Calculated properties

According to LC-ωPBE, Li3Y3Pd2PtSi3 (space group Cc) has a computed bandgap energy of 4.75 eV.
According to PET-OMat-S (machine-learned potential), Cd<sub>2</sub>Co (space group Fddd) has a formation energy of 0.17 eV/atom.
At the DFT (PBEsol) level, Co<sub>2</sub>Mo<sub>3</sub>Nb<sub>4</sub> (space group P-3m1) shows a lowest zone-center optical phonon frequency (negative if imaginary) of 104.7 1/cm.
At the AM05 level, CaGaGePd (space group R3m) shows a density of states N(E) averaged over approximately E<sub>F</sub> ± 0.2 eV of 0.426 states/eV per atom and an average Fermi velocity of 6.144 10⁵ m/s.
At the r2SCAN meta-GGA level, Al<sub>2</sub>CLa<sub>2</sub>Ru<sub>2</sub> (space group C2/m) (remark: doubtful: it includes the strain energy of another functional's geometry) shows a formation energy of -0.56 eV/atom.
At the PET-OMAD-S (machine-learned potential) level, Cu<sub>3</sub>NbS<sub>4</sub> (space group I-42m) (keeping the Cu<sub>3</sub>NbSe<sub>4</sub> lattice) shows a Hill-averaged shear modulus G<sub>H</sub> of 23.88 GPa, a VRH Young's modulus of 58.95 GPa, a C<sub>11</sub> of 61.60 GPa, a C<sub>12</sub> of 24.68 GPa, a C<sub>13</sub> of 24.72 GPa and a C<sub>33</sub> of 61.40 GPa.
At the HSEsol level, F<sub>6</sub>HgMo (space group P6<sub>3</sub>/mmc) shows a computed bandgap energy of 0.82 eV.
At the SCAN level, KS<sub>2</sub>V (space group R3m) shows a magnetic moment per atom of 0.50 μB per atom.
At the GW (G₀W₀@HSE06) level, AgK<sub>2</sub>Rb<sub>3</sub>Sb<sub>2</sub> (space group R-3m) shows a computed min. direct gap of 2.095 eV.
At the DFT-LDA level, Co<sub>2</sub>Ge<sub>2</sub>Ni (space group P4/mbm) shows a computed bandgap energy of 0.00 eV.
At the r2SCAN meta-GGA level, CeInPt<sub>4</sub> (space group F-43m) (-1% (001) biaxial strain) shows a mean atomic volume of 18.3 Å3/atom.
At the SevenNet-l3i5 (machine-learned potential) level, Br<sub>2</sub>Cl<sub>4</sub>CsNbRb (space group I-4m2) (+1.5% strain applied along the [001] axis) shows a mean atomic volume of 34.2 Å3/atom.